[r2SCAN] Hg2MgSSe2 [P3m1]: mean atomic volume = 21.9 Å^3/atom
[PET-OMat-S (machine-learned potential)] ScLiK2Br6 [I4/m]: mean atomic volume = 30.7 Å^3/atom